Computed values

DFT (r2SCAN) predicts that La₃IrGa₃Si₂ (P6̄2m, #189) has a lanthanum 5d occupation number per atom of 2.2, a mean energy of the filled lanthanum 5d states measured from the Fermi level of -2.67 eV, a lanthanum 4f occupation number per atom of 0.2, a mean energy of the filled lanthanum 4f states measured from the Fermi level of -1.95 eV, an iridium 5d occupation number per atom of 7.9 and a mean energy of the filled iridium 5d states measured from the Fermi level of -2.81 eV.
DFT (r2SCAN) gives CrMnAl₂ (P4mm, #99) an average interband ε₂ between 800 and 2500 nm of 26.
DFT (r2SCAN) gives La₃YAl₂ (Pmc2₁, #26) a La 5d PDOS at E_F (states/eV/La atom) of 1.05, a La 4f PDOS at E_F (states/eV/La atom) of 0.12, an Y 4d PDOS at E_F (states/eV/Y atom) of 0.92 and an Al 3p PDOS at E_F (states/eV/Al atom) of 0.40.
hybrid DFT (HSE06) predicts that Tl₅Se₂I (I4/mcm, #140) has a calculated E_g^dir of 1.03 eV, a calculated band-gap energy (incl. SOC) of 0.85 eV and a calculated SOC-corrected minimum direct gap of 0.85 eV.
DFT (r2SCAN) gives SrScRh4 (F-43m) a modulus of rigidity of 46.8 GPa, an elastic modulus (E) of 127 GPa, a Poisson's ratio of 0.36, a mass per unit volume of 8.60 g/cc, a bulk modulus of elasticity of 150 GPa and an A_U of 0.19.
r2SCAN+rVV10 gives molybdenum trioxide (MoO₃) (Pc, #7) an elastic constant C11 of 77.0 GPa, an elastic constant C12 of 11.0 GPa, an elastic constant C13 of 52.0 GPa, an elastic constant C22 of 76.3 GPa, an elastic constant C23 of 0.6 GPa and an elastic constant C33 of 109 GPa.
DFT (r2SCAN) predicts that HfRhPt (P6₃/mmc, #194) has a N(E_F) with SOC of 0.56 per eV per atom and a cohesive energy including spin-orbit coupling of 6.46 eV per atom.
DFT (r2SCAN) predicts that RaNbF₆ (C2/m, #12) has a net spin moment of 0.12 μB/atom.
r2SCAN+rVV10 gives CsRb₃Cu₂P₂ (Pm, #6) a nearest-neighbour bond length d(Cu–P) of 2.22 angstrom, a nearest-neighbour bond length d(Rb–Cu) of 3.47 angstrom, a nearest-neighbour bond length d(Rb–P) of 3.47 angstrom and a nearest-neighbour bond length d(Cs–Cu) of 3.53 angstrom.
r2SCAN+rVV10 predicts that FrLa₂AgS₄ (Cmcm, #63) has an energy spacing of the two uppermost valence bands of 0.00 eV.
DFT (r2SCAN) gives La₂EuS₄ (I4̄2d, #122) a ⟨V_Bader⟩(La) of 20.5 Å³, a ⟨V_Bader⟩(Eu) of 19.0 Å³ and a ⟨V_Bader⟩(S) of 26.9 Å³.
r2SCAN+U gives Ba₂MnTaO₆ (I4/mmm, #139) an E_above_hull of 2 meV atom⁻¹, a mass per unit volume of 7.48 g/cc and a spin-orbit-corrected formation energy per atom of -3.075 eV per atom.